Relaxed structures from a DFT study of the aqueous cleavage of the Ge-O bond of Ge(OH)3-OSiH3 (a cluster model of SiGe's oxide) by F⁻; 2 further explicit waters

They can include metastable forms and fragments. Learned potentials proposed many of the starting structures.

The reactants' complex (1 F, 1 Ge, 10 H, 6 O and 1 Si atoms, charge -1, singlet), relaxed in B3LYP-D4 in a continuum of water:
19
pbc="F F F"
O 0.792 0.463 -1.672
Ge -0.411 -0.231 -0.571
O -1.331 1.016 0.282
O 0.284 -1.433 0.537
O -1.533 -1.117 -1.609
Si -2.207 -2.623 -1.643
F 0.406 2.234 1.729
O 2.01 2.459 -0.291
O 1.342 -0.021 2.598
H 1.274 1.215 -1.23
H -0.712 1.544 0.877
H 0.712 -0.983 1.317
H -3.167 -2.643 -2.771
H -1.165 -3.658 -1.857
H -2.92 -2.91 -0.374
H 1.41 2.447 0.509
H 1.886 3.332 -0.693
H 2.309 0.024 2.551
H 1.023 0.882 2.31

The products' complex (1 F, 1 Ge, 10 H, 6 O and 1 Si atoms, charge -1, singlet), relaxed in B3LYP-D4 in a continuum of water:
19
pbc="F F F"
O 1.642 0.714 1.242
Ge 0.572 -0.746 1.419
O 0.081 -1.235 3.09
O 0.096 -1.721 -0.021
O -1.411 1.104 -1.255
Si -1.603 0.017 -2.482
F 2.134 -1.813 1.593
O 1.103 2.399 -0.915
O -0.98 0.265 1.177
H 2.572 0.447 1.321
H 0.77 -1.803 3.472
H 0.769 -2.398 -0.186
H -2.266 0.744 -3.593
H -2.453 -1.127 -2.068
H -0.302 -0.502 -2.974
H 1.35 1.83 -0.151
H 0.217 2.061 -1.16
H -1.259 0.763 -0.315
H -1.032 1.002 1.804

An intermediate (1 F, 1 Ge, 10 H, 6 O and 1 Si atoms, charge -1, singlet), relaxed in B3LYP-D4 in a continuum of water:
19
pbc="F F F"
O 1.313 -0.453 1.233
Ge 0.578 1.045 0.52
O 0.978 1.505 -1.177
O -0.479 2.083 1.554
O -0.898 0.075 -0.087
Si -2.343 -0.229 0.623
F 2.086 2.026 1.122
O -0.373 -1.389 -2.327
O 1.609 -2.52 -0.644
H 2.164 -0.227 1.641
H 1.781 2.049 -1.176
H 0.068 2.714 2.047
H -3.262 0.936 0.546
H -2.192 -0.61 2.052
H -2.972 -1.362 -0.103
H 0.017 -0.802 -2.99
H 0.967 -2.218 -1.322
H -0.584 -0.798 -1.561
H 1.542 -1.825 0.048
